Calculated properties

the niobium tungsten boride NbWB4 [R3m] (1/1 superlattice) was studied in HSE06 (remark: doubtful: it includes the strain energy of another functional's geometry), where its formation energy equals -0.55 eV per atom.
intermetallic Os8AlGa [P4/n] (2/2 superlattice) was studied in r²SCAN, where its formation energy equals 0.14 eV per atom.
intermetallic Nb5Ru [C2/m] was studied in PET-OMAD-S (machine-learned potential), where its formation energy equals -0.13 eV per atom.
the hafnium tantalum tungsten silicide HfTaW2Si2 [Fmm2] was studied in PBEsol, where its formation energy equals -0.42 eV per atom.
Within PET-OMat-S (machine-learned potential), Rh5Pb [Cmmm] is found to have a formation energy of 0.08 eV per atom.
Sr2SbBr [R-3m] was studied in r²SCAN, where its formation energy equals -1.75 eV per atom.
BaCaZn2Bi2H2 [Pm] (2 + 2 superlattice) was studied in HSE06, where its formation energy equals -0.57 eV per atom.
Within PET-OMat-S (machine-learned potential), Ge1 Sb1 Ti6 [Amm2] (1/1 superlattice) is found to have a formation energy of -0.37 eV per atom.
the zirconium cadmium carbide Zr2CdC [Cmcm] was studied in r²SCAN, where its formation energy equals -0.71 eV per atom.
Within SCAN+rVV10, Ba2ZrNbO6 [Pmma] (2 + 2 superlattice) is found to have a formation energy of -3.48 eV per atom.
intermetallic SrCaMg2Cu4 [P4/mmm] (1/1 superlattice) was studied in SCAN+rVV10 (remark: doubtful: it includes the strain energy of another functional's geometry), where its formation energy equals -0.02 eV per atom.
Al3 Co1 Ni2 Pt1 Ru1 [R3m] (2/2 superlattice) was studied in MACE-MPA-0 (machine-learned potential), where its formation energy equals -0.54 eV per atom.